Calculated properties

RhAl3S6 (No. 148) was studied in r²SCAN+D3(BJ), where its formation energy equals -1.1 eV per atom.
MgTiO3 (C2/m) (on the lattice of MgSiO3) was studied in GW (G₀W₀@r²SCAN), where its calculated smallest direct gap equals 6.460 eV. Experiment gives unstrained MgTiO3 (R-3) a band gap of 3.7 eV (298 K).